Br₂(ads) on a-HfO₂, OH site density 6.7 /nm², coverage 0.84 per nm², intact / ωB97M-V//r2SCAN+rVV10 (remark: not checked against measurements; one small patch, and a learned potential made the glass) / Ead (negative values indicate attraction to the surface): -0.58 eV
Ru(C2H5)Cp(CO)2 adsorbed on Ru(0001) precovered with 1.9 (Cp) per nm², 1.59 nm² cell / RPBE//rev-vdW-DF2 (remark: the same calculation in rev-vdW-DF2 missed its lab check on clean surfaces) / adsorption energy, with more negative values meaning stronger binding: 0.17 eV / adsorption energy penalty vs. the clean surface (positive = weaker binding): 0.52 eV
HCHO adsorbate on Si(111) with a complete Si–H termination layer, coverage 0.87 per nm², intact / r2SCAN+rVV10 (remark: not checked against measurements) / Ead (negative values indicate attraction to the surface): -0.15 eV
trisilylamine adsorbed on bare W(110), coverage 0.88 per nm², intact / vdW-DF2 (remark: the same calculation in r2SCAN+rVV10 missed its lab check; partly dissociated, with a bond stretched by over 18%; at best metastable, as a reacted form is lower in r2SCAN+rVV10) / Ead (negative values indicate attraction to the surface): -2.76 eV
SiF2I2 adsorbed on Si-terminated PtSi(011) (axes b < a < c) / optB88-vdW//rev-vdW-DF2 (remark: the same calculation in rev-vdW-DF2 missed its lab check) / adsorption energy, with more negative values meaning stronger binding: -0.61 eV / formation energy referenced to gas-phase HF, SiH₄, HI and H₂: -4.50 eV
O₃ on anatase TiO₂(101) fluorinated to 5.2 nm⁻² terminal F plus 5.2 nm⁻² bridging F, coverage 0.86 per nm², intact / ωB97M-V//r2SCAN+rVV10 (remark: not checked against measurements) / Ead (negative values indicate attraction to the surface): -0.21 eV
Zr(NEtMe)4 adsorbed on α-cristobalite SiO2(101) with 2.4 OSiMe3 and 2.4 OH per nm², coverage 0.61 per nm², intact / rev-vdW-DF2//r2SCAN+rVV10 (remark: not checked against measurements; one of several forms of this termination) / Ead (negative values indicate attraction to the surface): -0.77 eV
tBuNH2 adsorbed on Ir(111), with a quarter layer of O in fcc hollows (2×2), coverage 0.98 per nm², intact / rev-vdW-DF2 (remark: not checked against measurements) / Ead (negative values indicate attraction to the surface): -1.66 eV
GaMe3 adsorbed on fluorinated monoclinic ZrO2(-111), with 18.0 F per nm², coverage 0.75 per nm², intact / rev-vdW-DF2//r2SCAN+rVV10 (remark: not checked against measurements; the surface is metastable, as it has a lower form; a bond of the surface opens) / Ead (negative values indicate attraction to the surface): -0.65 eV
(benzene)(1,3-cyclohexadiene)ruthenium adsorbed on β-Si3N4(0001) with 6.0 F and 6.0 NH per nm², coverage 0.67 per nm², intact / RPBE-D3//r2SCAN+rVV10 (remark: not checked against measurements) / Ead (negative values indicate attraction to the surface): -0.61 eV
GaI₃ on clean Cu(111), coverage 1.14 per nm², intact / rev-vdW-DF2 (remark: the same calculation in r2SCAN+rVV10 missed its lab check; partly dissociated, with a bond stretched by over 18%; counts from the monomer, though the vapour can be largely dimers; at best metastable, as a reacted form is lower in r2SCAN+rVV10) / Ead (negative values indicate attraction to the surface): -2.73 eV
HNEt2 adsorbed on bare TiN(100), coverage 0.86 per nm², intact / r2SCAN+rVV10 (remark: this method missed its lab check) / Ead (negative values indicate attraction to the surface): -1.15 eV
SnF4 adsorbed on hydroxylated α-Al2O3(0001), with 15.3 bridging OH per nm², coverage 0.73 per nm², intact / HSE06-D3//r2SCAN+rVV10 (remark: not checked against measurements; at best metastable, as a reacted form is lower in r2SCAN+rVV10; a bond of the surface opens) / Ead (negative values indicate attraction to the surface): -2.21 eV
SiFI₃ on δ-Ni₂Si(100), Ni-terminated, in the b < a < c axis setting / rev-vdW-DF2 (remark: this method missed its lab check) / adsorption energy, with more negative values meaning stronger binding: -1.79 eV / formation energy referenced to gas-phase HF, SiH₄, HI and H₂: -4.96 eV
InCl3 adsorbed on amorphous InGaZnO4 with 6.9 OH per nm², coverage 0.86 per nm², intact / r2SCAN+rVV10 (remark: not checked against measurements; partly dissociated, with a bond stretched by over 18%; one small patch, and a learned potential made the glass; counts from the monomer, though the vapour can be largely dimers; the surface is metastable, as it has a lower form; a bond of the surface opens) / Ead (negative values indicate attraction to the surface): -2.97 eV
trimethylsilyldimethylamine adsorbed on unpassivated molybdenum (110), coverage 0.89 per nm², intact / RPA@PBEsol//r2SCAN+rVV10 (remark: not checked against measurements; at best metastable, as a reacted form is lower in r2SCAN+rVV10) / Ead (negative values indicate attraction to the surface): -0.88 eV
(3-aminopropyl)triethoxysilane adsorbed on Si0.5Ge0.5(100)-(2×1), with one H on each dimer atom, coverage 0.41 per nm², intact / RPBE-D3//r2SCAN+rVV10 (remark: not checked against measurements; one random arrangement of the alloy) / Ead (negative values indicate attraction to the surface): -0.64 eV
benzotriazole adsorbed on bare RuAl(110), coverage 1.00 per nm², intact / vdW-DF2 (remark: the same calculation in r2SCAN+rVV10 missed its lab check) / Ead (negative values indicate attraction to the surface): -1.38 eV
GaMe3 adsorbed on bare C54-TiSi2(001), coverage 0.64 per nm², intact / r2SCAN+rVV10 (remark: not checked against measurements; the thin slab distorts; the surface is metastable, as it has a lower form; at best metastable, as a reacted form is lower in r2SCAN+rVV10) / Ead (negative values indicate attraction to the surface): -1.55 eV
cyclo[CH₂CH₂CH₂CHCH]/TiSi(210) (Si termination, b < c < a) / r2SCAN+rVV10//rev-vdW-DF2 (remark: the same calculation in rev-vdW-DF2 missed its lab check) / adsorption energy, with more negative values meaning stronger binding: -0.89 eV / E_f (vs. CH₄(g), H₂(g)): 4.54 eV
N2O adsorbed on a free monolayer of h-BN, coverage 0.74 per nm², intact / r2SCAN+rVV10 (remark: not checked against measurements) / Ead (negative values indicate attraction to the surface): -0.18 eV
H₂S adsorbed on the hydroxylated (110) surface of rutile SnO₂ carrying 4.7 terminal and 4.7 bridging OH per nm², coverage 0.78 per nm², intact / HSE06-D3//r2SCAN+rVV10 (remark: not checked against measurements; depends on the slab's thickness) / Ead (negative values indicate attraction to the surface): -0.42 eV
H₂S/RuO₂(110) adsorption system with a bare substrate, coverage 0.85 per nm², intact / RPBE (remark: the same calculation in r2SCAN+rVV10 missed its lab check; the slab's magnetism is unchecked; at best metastable, as a reacted form is lower in r2SCAN+rVV10) / Ead (negative values indicate attraction to the surface): -0.68 eV
CH₃OH adsorbed on CO-precovered Rh(111) with 9.9 CO per nm², 1.01 nm² cell / rev-vdW-DF2 (remark: this method missed its lab check on clean surfaces) / adsorption energy, with more negative values meaning stronger binding: -0.73 eV / adsorption energy penalty vs. the clean surface (positive = weaker binding): -0.07 eV
Al(N(CH3)2)2(dmap) adsorbed on Al/Ni-terminated NiAl(110), dmap: 1-dimethylamino-2-propoxide / optB88-vdW//rev-vdW-DF2 (remark: the same calculation in rev-vdW-DF2 missed its lab check) / adsorption energy, with more negative values meaning stronger binding: -2.67 eV / formation energy relative to Al(s), CH₄(g), H₂O(g), NH₃(g) and H₂(g): 3.22 eV
N₂H₄ adsorbed on the Mo/N-terminated (001) surface of β-Mo₂N / r2SCAN+rVV10//rev-vdW-DF2 (remark: the same calculation in rev-vdW-DF2 missed its lab check) / adsorption energy, with more negative values meaning stronger binding: -1.91 eV / E_f (vs. NH₃(g), H₂(g)): 0.14 eV
cyclo-CH₂CH₂CH₂CHCH adsorption structure on Ti₅Si₃(0001) with Si/Ti surface termination / r2SCAN+rVV10//rev-vdW-DF2 (remark: the same calculation in rev-vdW-DF2 missed its lab check; run without spin, with rev-vdW-DF2's change with spin added; the program warned about an electronic state) / adsorption energy, with more negative values meaning stronger binding: -2.15 eV / E_f (vs. CH₄(g), H₂(g)): 3.27 eV